DFT results

[MACE-MPA-0 (machine-learned potential)] MnFe2Pd3Ni6 (Pmm2): E_f = -0.09 eV atom⁻¹
[PBEsol] CdSnSbBi (R3m), +0.75% equibiaxial strain in (0001): near-Fermi-level density of states (DOS, window half-width ≈ 0.2 eV) = 0.181 states/eV per atom, total energy per atom referenced to zero strain = 0.931 meV/atom, average in-plane stress (tensile positive) = 0.615 GPa
[PBE] HfZrNb2O8 (P2/m), +3% uniaxial strain parallel to [010] (remark: doubtful: the average over energy may be far from the value at the Fermi level itself, and can even change the other way): near-Fermi-level density of states (DOS, window half-width ≈ 0.4 eV) = 0.634 states/eV per atom
[r2SCAN+rVV10] MoCo2 (Fd-3m) (remark: doubtful): polycrystalline longitudinal sound velocity = 6.029 km s⁻¹, polycrystalline transverse sound velocity = 3.086 km s⁻¹, Debye temperature from elastic constants = 446.8 K
[PBE] gamma-Si3N4 (Fd-3m): static εr = 12.8 [lab value: Si3N4 (amorphous): static permittivity 7.5]
[RPBE] TaWC2 (R-3m): near-Fermi-level density of states (DOS, window half-width ≈ 0.2 eV) = 0.379 states/eV per atom, average Fermi velocity = 7.372 10⁵ m/s
[PBE] Pt2Ni2GeSi3 (Pm), -2% uniaxial strain along [100]: V/N = 14.0 A^3/atom
[PBE+U] TiO2 (P42/nmc), same cell size and shape as ZrO2: conduction-band effective mass = 0.82 mₑ [lab value: unstrained TiO2 (anatase, I41/amd): electron mass 1 m_e (single crystal)]
[PW91] TiWAl (P-6m2): V/N = 16.0 A^3/atom
[r2SCAN] NiGe2 (Cmce), +1% equibiaxial strain in (001): V/N = 15.0 A^3/atom
[r2SCAN] Ga4I7 (R-3m): V/N = 40.7 A^3/atom
[r2SCAN] MnRh2O4 (Fd-3m), applied [001]–[110] shear of +6.75%: computed minimum vertical band gap = 1.155 eV
[MACE-MPA-0 (machine-learned potential)] Hf2SnSiO8 (Cmm2), -0.75% equibiaxial strain in (010): V/N = 11.2 A^3/atom
[LDA] Ga2Al3P3As2 (Cm), -4.5% biaxial strain in the (100) plane: V/N = 19.6 A^3/atom
[PBE] L10 AuCu: (ρλ)_ab = 8.359 10⁻¹⁶ Ω m², bulk resistivity × MFP, c direction = 9.127 10⁻¹⁶ Ω m², VRH Poisson's ratio = 0.383, polycrystalline longitudinal sound velocity = 3.616 km s⁻¹, polycrystalline transverse sound velocity = 1.573 km s⁻¹, Debye temperature from elastic constants = 214.5 K
[MACE-MPA-0 (machine-learned potential)] ordered Ta0.5Nb0.5N (Pmm2): E_f = -1.09 eV atom⁻¹
[PBE] CoCu (Pmmn): near-Fermi-level density of states (DOS, window half-width ≈ 0.2 eV) = 0.860 states/eV per atom, average Fermi velocity = 3.128 10⁵ m/s, spin polarization near EF = -61.52 %, largest single-site spin moment (m_max) = 1.541 μ_B
[PBEsol] MoSe2, ultrathin sheet, in-plane εxx = εyy = +0.5%: total energy per atom referenced to zero strain = 0.550 meV/atom, average in-plane stress σ2D (+ tensile, − compressive) = 0.709 N/m
[LDA] TiSn3Se8 (P-3m1) (remark: doubtful: it includes the strain energy of another functional's geometry): E_f = -0.51 eV atom⁻¹
[PBE+D3(BJ)] CdCl2 (R-3m), +2% [11-20] uniaxial strain, lateral dimensions fixed (remark: without LO-TO splitting): ω_max(Γ) = 220 cm⁻¹
[PBEsol] KScTi2O6 (Amm2), under 10 GPa pressure: computed minimum vertical band gap = 2.901 eV
[PET-OMat-S (machine-learned potential)] La2RuCuSb4 (P-4m2) (remark: without LO-TO splitting): ω_max(Γ) = 193 cm⁻¹
[PET-OMAD-S+D3(BJ) (machine-learned potential)] KSnP (P63mc): elastic tensor component C44 = 22.37 GPa, VRH Poisson's ratio = 0.271, polycrystalline longitudinal sound velocity = 3.917 km s⁻¹, polycrystalline transverse sound velocity = 2.197 km s⁻¹, Debye temperature from elastic constants = 242.2 K
[PBE] LaZn (Pm-3m): bulk modulus = 47 GPa